First-principles data

DFT-PBE gives Sr2LaTaO6 [P4/mmm] a D<sub>calc</sub> of 5.961 g/cc, an average nearest-neighbor distance of 2.264 Å, a lattice constant a of 4.347 Å, a cell length c of 8.714 Å and an average distance from the La site to its 6 nearest neighbors of 2.263 Å.

DFT-PBEsol gives Ag3NbSe4 [Imm2] a D<sub>calc</sub> of 6.086 g/cc, an average nearest-neighbor distance of 2.509 Å, a lattice constant a of 7.741 Å, a unit-cell edge length b of 8.712 Å and a cell length c of 11.85 Å.